First-principles data

InGa₂Te₃ (indium gallium telluride) (C2/m, no. 12), Te vacancy defect, on the 4i (0.47, 0, 0.68) site | DD-RSH-CAM (remark: further charges may be stable) | transition level (0/+2) above Ev 0.20 eV | transition level (0/+2) below Ec 1.61 eV | acceptor level (−1/0) above Ev 1.30 eV | acceptor level (−1/0) below Ec 0.50 eV | double acceptor level (−2/−1) above Ev 1.44 eV | double acceptor level (−2/−1) below Ec 0.36 eV
Sc4In2O9 (P-3c1), Zr on Sc's site, site 4d at 1/3 2/3 0.02 | DD-RSH-CAM | transition level (−1/+1) above Ev 5.93 eV | transition level (−1/+1) below Ec 0.58 eV